According to DFT (PBEsol), TaWIr2 intermetallic in P4/mmm has a mean atomic volume of 15.2 A^3/atom.
At the PBE+U level, the calcium cobalt platinum oxide CaCo3Pt4O12 in Im-3 shows a net magnetic moment μ of 0.45 μB/atom.
At the DFT (PBEsol) level, GdFeInO4 in I4mm shows a mean atomic volume of 12.2 A^3/atom.
At the SevenNet-l3i5+D3(BJ) (machine-learned potential) level, ordered Si0.5Ge0.5O2 in P2_1 shows a mean atomic volume of 15.2 A^3/atom.